Computed values

Compound	Symmetry	Case	Theory	Remark	Result
two-atom system of uncharged Fe and La in free space	-	lowest electronic state found, positive if the La end is positive	scalar-relativistic r2SCAN	-	electric dipole moment at an internuclear distance of 0.7 Å -1.02 D; electric dipole moment at an internuclear distance of 0.8 Å -1.27 D; electric dipole moment at an internuclear distance of 0.9 Å -0.34 D; electric dipole moment at an internuclear distance of 1 Å 1.06 D; electric dipole moment at an internuclear distance of 1.1 Å 2.44 D; electric dipole moment at an internuclear distance of 1.2 Å 3.33 D
otherwise H-saturated Si(110)	-	reaction H2S(g) → SH* + H* (dissociative adsorption) at two bonded surface atoms (bare Si and bare Si), 1.25 nm² cell	HSE06-D3(BJ)//r2SCAN+rVV10 with a CCSD(T) cluster correction	not checked against measurements	pre-reaction adsorption energy, negative when bound -0.80 eV; reaction energy relative to the separated reactants -2.77 eV
quartz (silica)	P3₂21, #154	point defect Liᵢ, net spin 0 μB at charge +1 and 1 μB at charge 0	r²SCAN	one charge is never the lowest (negative U); from an extrapolated curve; such values missed their lab check	relaxation energy in charge state 0, from the equilibrium geometry of charge state +1 2.87 eV; Huang–Rhys factor on the q = 0 potential energy surface, starting from the q = +1 structure 74
non-crystalline Al₂O₃ with 7.2 surface OH groups per square nanometer	-	Mo(CO)6 adsorbed on a full inhibitor layer of hexafluoroacetylacetone (enol) (bound by Hhfac + OH* → C5HO2F6* + H2O; 2.7 per nm²), less one molecule per cell,, 1.11 nm² cell	HSE06-D3(BJ)//r2SCAN+rVV10	not checked against measurements; one patch of a glass that a learned potential made; the slab has a lower form	E_ads of the molecule (negative = bound) -0.39 eV
*CH₃C(C)C(CH₃)CO + *O → *CH₂C(C)C(CH₃)CO + *OH on Ru(101̄5)	-	-	harmonic transition-state theory on optB88-vdW//rev-vdW-DF2	the same calculation in rev-vdW-DF2 missed its lab check on barriers	log₁₀(k_1/s⁻¹), forward step, per site with θ = 1 for each adsorbed reactant, T = 200 °C 1.2; log₁₀(k_1/s⁻¹), forward step, per site with θ = 1 for each adsorbed reactant, T = 300 °C 3.1; log₁₀(k_1/s⁻¹), forward step, per site with θ = 1 for each adsorbed reactant, T = 400 °C 4.5; base-10 logarithm of the per-site reverse rate constant in s⁻¹ at 300 °C and unit coverages 2.2
the reaction Mo((CH3)3CN)(N(CH3)2)2* → Mo((CH3)3CN)(N(CH3)2)* + N(CH3)2* on Si-terminated hexagonal MoSi2(10-11)	-	-	rev-vdW-DF2	this method puts whole depositions too far uphill	energy change of the surface reaction, each species adsorbed on its own -0.69 eV
free-standing (1̄01) slab of monoclinic (P21/c) HfO₂ with 8 cation layers	-	with 3 NH3 taken up on each face per 35 Å² cell	r2SCAN+rVV10	not checked against measurements; some molecules are loosely bound and turn easily; sensitive to the arrangement of H	average bond length in cation layer 1 from the surface with the higher vacuum level 2.127 angstrom; average bond length in cation layer 2 from the surface with the higher vacuum level 2.125 angstrom; average bond length in cation layer 3 from the surface with the higher vacuum level 2.126 angstrom; average bond length in cation layer 4 from the surface with the higher vacuum level 2.125 angstrom; average bond length in cation layer 5 from the surface with the higher vacuum level 2.125 angstrom; average bond length in cation layer 6 from the surface with the higher vacuum level 2.126 angstrom
the gas-phase ion-pair formation e⁻ + TaF5(NHMe2) → TaF4(NHMe2)⁺ + F⁻ + e⁻	-	-	PBE0-D3(BJ)//ωB97X-D3(BJ)	not checked against measurements	E_th (thermochemical, 0 K) 9.12 eV
Sr₃Ag₂	R3̄, #148	r2SCAN structure	r²SCAN	-	ballistic-limit conductance per cross-sectional area, current crossing the (0001) plane 0.269 ×10¹⁵ S/m²; ballistic-limit conductance per cross-sectional area, current crossing the (101̄0) plane 0.222 ×10¹⁵ S/m²; ballistic-limit conductance per cross-sectional area, current crossing the (112̄0) plane 0.223 ×10¹⁵ S/m²; ballistic-limit conductance per cross-sectional area, current crossing the (101̄1) plane 0.235 ×10¹⁵ S/m²
amorphous In-Zn oxide (In:Zn = 1:5)	-	O vacancy (charge +1; the missing O was bonded to 2 In and 2 Zn; nearest metals Zn at 2.0 Å, In at 2.3 Å, Zn at 2.5 Å, In at 2.9 Å and Zn at 3.3 Å)	HSE06	not checked against measurements; a learned potential made the glass; it may ionize in a larger cell	energy measured from the midpoint of the two neighbouring charge states' energies (never thermodynamically stable if positive) 0.11 eV
Cu	Fm-3m	cleavage through a sheet of interstitial H in the (111) plane, 18.09 H per nm² or 1 per primitive cell of the plane, neutral cell, cut between atomic planes 2.06 Å apart	r²SCAN	-	energy per unit area to pull the two half-crystals rigidly apart by 2.2 Å 1.943 J/m^2; unrelaxed cleavage energy at full separation 2.108 J/m^2
a-Si₃N₄ with 4.3 NH₂/nm² and 4.3 NH/nm²	-	full inhibitor layer of methanesulfonic acid (bound by MeSO3H + NH2* → CH3SO3* + NH3), 1.16 nm² cell, 3.4 molecules per nm²	r2SCAN+rVV10	this method missed its lab check on layers' densities and losses; one patch of a glass that a learned potential made; the slab has a lower form	layer-averaged reaction energy per molecule -0.96 eV; reaction energy for refilling the vacancy left by the most weakly bound molecule -0.85 eV
gas-phase reaction GeCl3(NHiPr) → GeCl3(NH2) + propene	-	-	PBE0-D3(BJ)	-	imaginary frequency of the transition state (absolute value) 1606 1/cm; breaking C-H bond length in the transition state 1.283 angstrom; breaking N-C bond length in the transition state 2.222 angstrom; forming N-H bond length in the transition state 1.473 angstrom
Sc-doped polar orthorhombic ZrO₂ (Pca2₁) with Sc on 6.25% of cation sites and charge-compensating vacancies on 1.56% of O sites	-	(001) film at +2% biaxial strain, one quasi-random Zr30Sc2O63 cell, single domain, axis 1 the long one and 3 along the polarization as counted from fluorite	r2SCAN+rVV10	not checked against measurements	33 component of the piezoelectric stress tensor e -2.05 C/m2; 31 component of the piezoelectric stress tensor e -2.68 C/m2; 32 component of the piezoelectric stress tensor e -2.00 C/m2; 15 component of the piezoelectric stress tensor e -0.49 C/m2; 24 component of the piezoelectric stress tensor e 0.55 C/m2
amorphous mixed oxide of indium, gallium and zinc in the atomic proportions 2:1:1	-	In atom (neighbours O at 2.11, 2.13, 2.16, 2.18 and 2.34 Å; nearest metal Zn at 2.96 Å; 2.08 Å from the defect) with the most spin in its sphere at an O vacancy (charge +1; the missing O was bonded to 3 In and 1 Zn; nearest metals In at 2.1 Å, Zn at 2.2 Å, In at 2.2 Å, In at 2.6 Å and Ga at 3.3 Å)	HSE06 on r2SCAN geometries	not checked against measurements; a learned potential made the glass; it may ionize in a larger cell; this method's Ga and In couplings were 30 to 70% too small in two measured radicals; the isotropic part lacks core polarization; this form is never the stable one in HSE06	a_iso(¹¹⁵In) 1725 MHz; weakest principal hyperfine coupling to the indium-115 nucleus 1677 MHz; principal hyperfine parameter A_ii of ¹¹⁵In (second largest in magnitude) 1678 MHz; largest-magnitude principal value of the ¹¹⁵In hyperfine tensor 1820 MHz
single C atom inserted into amorphous Ta₄N₅	-	mean over cells, without zero-point energy	PBEsol on rescaled r2SCAN geometries	not checked against measurements; the glass itself settled at a site, which makes this unsure; a learned potential made the glass	solution energy at the most stable site (per atom, from diamond) 0.21 eV
the gas-phase dissociative ionization e⁻ + HNiPr2 → CH3CHNHCH(CH3)2 + CH3⁺ + 2 e⁻	-	parent molecule: diisopropylamine	CCSD(T)//ωB97X-D3(BJ)	-	E_th (thermochemical, 0 K) 13.25 eV
FeSi-type RhSn	-	r2SCAN structure	r2SCAN + Boltzmann transport with a constant relaxation time	this method missed its lab check on Hall coefficients for a constant mean free path; the mean Hall coefficient's sign depends on the scattering that is assumed	ordinary Hall effect (OHE) coefficient at 295 K (weak field, negative for electrons) 11.5 ×10⁻¹⁰ m³/C
gaseous FeF3⁺	-	quintet, cation of: iron trifluoride	ωB97X-D3(BJ)	-	shortest centre–ligand Fe–F bond distance 1.640 angstrom; longest Fe–F distance from the central atom to a ligand 1.656 angstrom; minimum F-Fe-F angle 106 deg; largest F–Fe–F bond angle 148 deg
amorphous WO3 with 4.1 OH per nm² (a model of tungsten's native oxide)	-	reaction O-H* + Ru(EtCp)2 → O-Ru(EtCp)* + EtCpH (Ru(EtCp)2 = bis(ethylcyclopentadienyl)ruthenium) at a full inhibitor layer of trimethoxy(propyl)silane (bound by Si(nPr)(OMe)3 + H* → SiC5H13O2* + CH4O; 2.0 per nm²), 1.46 nm² cell	HSE06-D3(BJ)//r2SCAN+rVV10	not checked against measurements; a surface atom is drawn up, over an unknown barrier; one patch of a glass that a learned potential made	E(adsorbed products) − E(separated reactants) 2.21 eV; reaction energy including product desorption, relative to the separated reactants 2.25 eV
*MoO(OH)I₂ → *MoO₂I₂ + *H over Mo(111)	-	-	rev-vdW-DF2	this method puts whole depositions too far uphill; a bond is so stretched that an adsorbate may be little more than its pieces	energy change of the surface reaction, each species adsorbed on its own -0.64 eV
the first intermediate in the aqueous cleavage of the Si-O bond of Si-OH at a corner of the cage Si4O6, whose other corners bear H (a cluster model of SiO2) by HF with H3O⁺	-	3 further explicit waters, etchant at 1 mol/L, its parts already together, associative path; at this point: adduct	ωB97M-V/SMD//B3LYP-D4	-	Si(central)–O(leaving) Wiberg index 0.69; intrinsic atomic orbital (IAO) charge on the Si center 1.91 e; IAO partial charge of the leaving oxygen atom -0.83 e; Wiberg bond index (WBI) for the new Si-F bond 0.49
the gas-phase reaction Ti(NHEt)(NMe2)3 → Ti(NH2)(NMe2)3 + C2H4	-	-	CCSD(T)//PBE0-D3(BJ)	not checked against measurements	one-step activation enthalpy at 298 K 270.5 kJ mol⁻¹
SiClCH₃* dissociation to CH₃* + SiCl* on Si-terminated WSi₂(112) (tetragonal phase)	-	-	RPBE//rev-vdW-DF2	the surface itself rearranges; a much lower path may exist	barrier height from the adsorbed reactant to the transition state 1.32 eV
gas-phase reaction TiCl2(OiPr)2 → TiCl(OiPr)2 + Cl	-	-	ωB97M(2)//PBE0-D3(BJ)	-	DH_298 (bond dissociation enthalpy) 411.4 kJ mol⁻¹
amorphous InGaZnO₄	-	Zn atom (bonded to 4 O; 3.75 Å from the defect) at an O vacancy holding one H (charge +1; as H on metal; the missing O was bonded to 1 In, 1 Ga and 1 Zn; nearest metals Ga at 1.7 Å, Zn at 2.1 Å, In at 2.3 Å, Zn at 2.8 Å and Zn at 3.0 Å)	r²SCAN	such values missed their lab check; a learned potential made the glass	⁶⁷Zn NMR quadrupolar coupling parameter C_Q 12.7 MHz; EFG tensor asymmetry 0.79
Σ49 (9-14)[11-2] symmetric tilt grain boundary in bcc Ta	-	-	r2SCAN + Landauer transport	this method missed its lab check; may include another fault beside the boundary; may depend on the cell's size	specific resistance (resistance × area) 1.56 fΩ m²; mean electron reflectivity 73.2 %; G/A (Landauer) 0.4680 ×10¹⁵ S/m²
gaseous YMe	-	name: methylyttrium	r2SCAN-D4//ωB97X-D3(BJ)	not checked against measurements	vertical ionisation energy (VIE) 5.78 eV; adiabatic ionization energy 5.80 eV
gas-phase reaction iPr-dad → CH3CH(CH3)NCHCHNH + CH3CHCH2	-	iPr-dad: 1,4-diisopropyl-1,4-diazabutadiene	PBE0-D3(BJ)	not checked against measurements	Δ_rH(298 K) 104.2 kJ mol⁻¹; reaction entropy ΔS at T = 298 K and p = 1 bar 188 J/(mol K)
gaseous tris(acetylacetonato)gallium (Ga(acac)3)	-	Ga atom (bonded to 6 O), isolated molecule	r2SCAN ΔSCF on r2SCAN+rVV10 geometries	its lab check passed, but lacked some of these elements; its calibration, in a metal, may not carry over	binding energy E_b of the gallium 2p3/2 level with respect to the vacuum level on a scale anchored to one measured peak 1122.53 eV
nickel (110) surface, bare before adsorption, with 5.9 × 10¹⁴ H atoms/cm² adsorbed	-	0.68 nm² cell	r2SCAN+rVV10	its electronic state is in doubt	broken back-bond count per simulation cell 0.0
gaseous chloromethane (CH3Cl)	-	C atom (bonded to 3 H and Cl), isolated molecule	r2SCAN on r2SCAN+rVV10 geometries	-	Q_Bader of C (ground state) 0.15 e; Q_Bader of C (final state, incl. core-hole charge) -0.89 e